## YAsS in Pnma, No. 62, Se replacing S, on 1 of 16 sublattice sites
r²SCAN results
lattice constant a: 17.05 Å
lattice constant b: 3.815 Å
lattice constant c: 3.854 Å
mean distance from the doped site to its 5 nearest neighbours: 2.859 Å
change in volume per atom: 0.440 %